Calculated properties

r2SCAN gives MgHf2Ni4Al in P312 a formation energy from the elements of -0.48 eV per atom.